Simulation summary

With LAK ΔSCF on r2SCAN geometries, we obtain for a Hf atom (bonded to 7 O at 2.09 to 2.27 Å; 2.3 Å from the defect's centre; 2.8 Å into the orthorhombic Hf0.5Zr0.5O2 from the electrode's outer plane that the polarization points away from) at an O vacancy (3.9 Å into the orthorhombic Hf0.5Zr0.5O2 from the electrode's outer plane that the polarization points away from) in a stack of orthorhombic Hf0.5Zr0.5O2 between W(001) electrodes with 6.0 more O per nm² (remark: atoms' shifts narrowly missed their lab check; one small model of the interface; the stack has a lower, rebuilt form; includes a wider rearrangement of the stack; a final state screened by an electron from the metal, up to 1 eV under the poorly screened one; the oxide's binding energies are probably too high) a Hf 4f binding energy relative to gas-phase HfF$_{4}$ (solid referenced to the Fermi level, gas to the vacuum level) of -8.46 eV.
With r2SCAN ΔSCF, we obtain for the mean line of the regular Hf atoms 3 to 5.5 Å from the metal in the monoclinic HfO2(010) in a stack of monoclinic HfO$_{2}$(010) sandwiched between Mo(110) electrodes with 5.6 additional O atoms/nm² (remark: one small model of the interface; the oxide's binding energies are probably too high) a Hf 4f binding energy relative to gas-phase HfF$_{4}$ (solid referenced to the Fermi level, gas to the vacuum level) of -8.36 eV.
With r2SCAN ΔSCF, we obtain for a Hf atom (bonded to 6 O at 1.96 to 2.54 Å; 2.6 Å from the defect's centre; 5.5 Å into the amorphous HfO2 from the electrode's outer plane) at an O vacancy (4.2 Å into the amorphous HfO2 from the electrode's outer plane) in a stack of amorphous HfO$_{2}$ film with TiN(001) top and bottom electrodes and 5.2 × 10¹⁴ cm⁻² of extra oxygen (remark: atoms' shifts narrowly missed their lab check; one small model of the interface; the stack has a lower, rebuilt form; includes a wider rearrangement of the stack; atoms move off their sites; the defect has rebonded away from its first site; the oxide's binding energies are probably too high) a Hf 4f binding energy relative to gas-phase HfF$_{4}$ (solid referenced to the Fermi level, gas to the vacuum level) of -8.59 eV.
Calculations on the mean line of the regular Hf atoms inside the amorphous HfO2 in a stack of HfO$_{2}$ film on the GaN(0001) substrate with PBEsol ΔSCF on HSE06 geometries (remark: one small model of the interface) yield a Hf 4f binding-energy shift from gaseous HfF$_{4}$, with the solid referenced to the VBM of GaN and the gas to the vacuum level of -9.87 eV.
With PBEsol ΔSCF on r2SCAN geometries, we obtain for a Hf atom (bonded to 5 O at 2.03 to 2.24 Å; 2.9 Å into the orthorhombic Hf0.5Zr0.5O2 from the electrode's outer plane that the polarization points away from) in a stack of o-phase Hf$_{0.5}$Zr$_{0.5}$O$_{2}$ MIM stack with TiN(111) as both electrodes (remark: atoms' shifts narrowly missed their lab check; one small model of the interface; the stack's own moments are left out; a final state screened by an electron from the metal, up to 1 eV under the poorly screened one; the oxide's binding energies are probably too high) a Hf 4f binding energy relative to gas-phase HfF$_{4}$ (solid referenced to the Fermi level, gas to the vacuum level) of -8.90 eV.
With LAK ΔSCF on r2SCAN geometries, we obtain for a Hf atom (bonded to 6 O at 2.05 to 2.76 Å and 1 Al at 2.97 Å; 2.4 Å into the amorphous HfO2 from the electrode's outer plane) in a stack of HfO$_{2}$ (amorphous) contacted on both sides by Ti$_{3}$AlC(001) (remark: atoms' shifts narrowly missed their lab check; one small model of the interface; the stack's own moments are left out; a final state screened by an electron from the metal, up to 1 eV under the poorly screened one; the oxide's binding energies are probably too high) a Hf 4f binding energy relative to gas-phase HfF$_{4}$ (solid referenced to the Fermi level, gas to the vacuum level) of -9.07 eV.
Calculations on a Hf atom (bonded to 6 O at 2.04 to 2.32 Å and 1 Pt at 3.44 Å; 3.3 Å into the amorphous HfO2 from the electrode's outer plane) in a stack of Pt(111)/amorphous HfO$_{2}$/Pt(111) stack with r2SCAN ΔSCF (remark: atoms' shifts narrowly missed their lab check; one small model of the interface; the stack has a lower, rebuilt form; the oxide's binding energies are probably too high) yield a Hf 4f binding energy relative to gas-phase HfF$_{4}$ (solid referenced to the Fermi level, gas to the vacuum level) of -9.21 eV.
With PBEsol ΔSCF on r2SCAN geometries, we obtain for a Hf atom (bonded to 8 O at 2.09 to 2.38 Å; 3.0 Å into the amorphous HfO2 from the electrode's outer plane) in a stack of W(110)/amorphous HfO$_{2}$/W(110) with an excess of 6.2 O atoms nm⁻² (remark: atoms' shifts narrowly missed their lab check; one small model of the interface; the stack has a lower, rebuilt form; a final state screened by an electron from the metal, up to 1 eV under the poorly screened one; the oxide's binding energies are probably too high) a Hf 4f binding energy relative to gas-phase HfF$_{4}$ (solid referenced to the Fermi level, gas to the vacuum level) of -8.19 eV.